Mn₄RhAl (1 0 2) (Amm2, orthorhombic) by DFT-r2SCAN => surface energy 1.90 J/m2
La₇B (R-3m, rhombohedral) by DFT-r2SCAN => density 5.67 g/cm³, cohesive energy 4.18 eV/atom, states at Fermi level 1.013 per eV per atom
YBiIn2O6 (Pmc21) by r²SCAN+rVV10 => energy of formation -2.25 eV/atom
Hf₂Fe₃Co (P6₃/mmc, hexagonal) by revTPSS => net moment 0.96 μB/atom
CuTaF₆ (I4/m, tetragonal) by DFT-r2SCAN => energy of formation -2.90 eV/atom
Ti₂MnIn (Fm-3m, cubic) by DFT-r2SCAN => density 6.35 g/cm³, energy above competing phases 188 meV/atom, cohesive energy 3.82 eV/atom, states at Fermi level 1.65 per eV per atom
InAl2As3 (I-42d) by r²SCAN+rVV10 => net moment 0.00 μB/atom
MgSiTeO5 (P212121) by r²SCAN+rVV10 => net moment 0.00 μB/atom
Mg₂SbSe₃F (P-3m1, trigonal) by r²SCAN+rVV10 => density 4.47 g/cm³, cohesive energy 3.51 eV/atom
YAuF₆ (P2₁/c, monoclinic) by DFT-r2SCAN => net moment 0.00 μB/atom
Na₄WSe₄S (P2₁/c, monoclinic) by r²SCAN+rVV10 => energy of formation -0.94 eV/atom
TiVN2 (C2/c) by DFT-r2SCAN => net moment 0.00 μB/atom
FeInTh₂AsO₅ (P2₁/m, monoclinic), j: 0.7, double counting: following, bands: r2scan, kelvin: 600 by r²SCAN+DMFT at 600 K with J = 0.7 eV => magnetic ions' share of the states at the poorer edge of the gap by DMFT, taken as 0 if there is no gap or a wide band sets it 0.00 %
NiPdCu2 (P4/mmm) by DFT-PBEsol => theoretical band gap 0.00 eV
Th₂Mn₃Ni₇ (P-62m, hexagonal) by DFT-r2SCAN => density 9.72 g/cm³, energy above competing phases 48 meV/atom, cohesive energy 4.81 eV/atom, states at Fermi level 0.59 per eV per atom
MgMn₈V₃W₄O₂₄ (R3, rhombohedral) by r²SCAN+U => density 6.52 g/cm³, energy above competing phases 52 meV/atom
Ti₆Cr₆SnGe₅ (P-62m, hexagonal) by DFT-r2SCAN => energy of formation -0.35 eV/atom
Cu₂Au₂O₅ (I4₁/a, tetragonal) by r²SCAN+U => volume 11.8 Å³/atom
Ca₂SnS₄ (I-42d, tetragonal) by DD-r²SCANH with spin-orbit coupling => theoretical band gap 3.83 eV; vs experiment: Ca2SnS4 (orthorhombic): band gap 2.32 eV
Cs₃AuSn₄ (2 1 0) (P-4m2, tetragonal) by DFT-r2SCAN => surface energy 0.18 J/m2
FePt₆Cu (Fm-3m, cubic) by DFT-r2SCAN => volume 14.5 Å³/atom
Ga₂O₃ (1 0 3) (Fddd, orthorhombic) by DFT-r2SCAN => ionization energy 6.62 eV
Y₂Fe₃Ir (R-3m, rhombohedral) by DFT-r2SCAN => density 8.68 g/cm³, energy above competing phases 49 meV/atom, states at Fermi level 0.40 per eV per atom
FeNi₂Ge₂As (Pnma, orthorhombic), double counting: fixed, bands: r2scan, kelvin: 600 by r²SCAN+DMFT at 600 K with a fixed double counting, paramagnetic => paramagnet's gap by DMFT 0.0 eV, paramagnet's largest lasting local moment along one axis by DMFT 0.74 μB, largest instantaneous local moment along one axis by DMFT 1.84 μB